Computed values

According to HSE12s+SOC, Hf₂CSe MAX phase has a density of states within about 0.2 eV of the Fermi energy of 0.158 states/eV per atom.

At the BLYP level, SrSb [P63/mmc] (on the lattice of CaSb) (remark: doubtful) shows a density of states within about 0.2 eV of the Fermi energy of 0.412 states/eV per atom and a Fermi-surface average of vF of 5.683 10⁵ m/s.

According to HSE06 hybrid DFT, BaMg2Au2 [I4/mmm] has a density of states within about 0.2 eV of the Fermi energy of 0.409 states/eV per atom, a polycrystalline shear modulus in the Voigt-Reuss-Hill approximation of 19.15 GPa, a modulus of elasticity (Hill average) of 50.32 GPa, a stiffness matrix element C11 of 66.44 GPa, a stiffness matrix element C12 of 34.75 GPa and a stiffness matrix element C13 of 34.08 GPa.

According to TASK, HfTiPt2W2 [Imm2] has a density of states within about 0.2 eV of the Fermi energy of 0.875 states/eV per atom.

According to DFT-LDA, In₃Ti [I4/mmm, #139] has a density of states within about 0.2 eV of the Fermi energy of 0.492 states/eV per atom and a Fermi-surface average of vF of 4.471 10⁵ m/s.

At the optB86b-vdW level, PdV₂ [P4/nmm, #129] (P = 2 GPa) shows a density of states within about 0.2 eV of the Fermi energy of 0.903 states/eV per atom.

According to vdW-DF2, Ni₆CuNb [Cmmm, #65] (under biaxial strain of -3% in the (001) plane) has a density of states within about 0.2 eV of the Fermi energy of 0.895 states/eV per atom.

According to HISS, Pt₂LaSrGe₆ [Amm2, #38] has a density of states within about 0.2 eV of the Fermi energy of 0.248 states/eV per atom.

According to r2SCAN meta-GGA, FeSi2 [I4/mcm] (remark: not the ground state) has a density of states within about 0.2 eV of the Fermi energy of 0.293 states/eV per atom, a spin polarization near EF of -10.36 % and a maximum spin magnetic moment on a single atom of 1.359 Bohr magnetons.

According to HSE06 hybrid DFT, Al₃Ni₂Ru [P3̄m1, #164] has a density of states within about 0.2 eV of the Fermi energy of 0.353 states/eV per atom.

According to r2SCAN meta-GGA, ordered Ba₀.₅Ca₀.₅ [Fd3̄m, #227] (in the BaSr lattice) has a density of states within about 0.2 eV of the Fermi energy of 1.345 states/eV per atom, a direction-averaged ωp of 1.844 eV and a ⟨ρλ⟩ (orientational average) of 49.49 10⁻¹⁶ Ω m².

At the r2SCAN meta-GGA level, SrCuO2 [Cmcm] (-3% biaxial strain in the (010) plane, other dimensions held) (remark: doubtful: a missing or small moment may come from starting with too little spin, or none) shows a density of states within about 0.2 eV of the Fermi energy of 0.167 states/eV per atom.